First-principles data

Q: What does DD-r²SCAN give for nickel on the lanthanum site in A-type La2O3 (spin-polarized, total moment 6 μB at charge state +3 and 5 μB at charge state +2) (remark: the same atoms are lower as another defect; the spin is unsure; the host also self-traps holes; such values missed their lab check)?
A: The vertical photoionization energy (hole release from charge +3) is 2.15 eV.

Q: What does r2SCAN meta-GGA give for fluorine on the oxygen site paired with hydrogen at an interstitial site in α-Al2O3 (R-3c) (total spin moment of 0 μB in the +2 charge state and 1 μB in the +1 charge state, with a metastable structure in the +2 charge state) (remark: one charge is never the lowest (negative U); the pair isn't bound at some charges; such energies were too low in their lab check)?
A: The vertical photoionization energy (electron release from charge +1) is 6.62 eV and the vertical emission energy if radiative (hole capture at charge +1) is 0.53 eV.